Simulation summary

r2SCAN run on CuFe2InSe4 (space group I-42m) finished: net magnetic moment = 0.00 μB per atom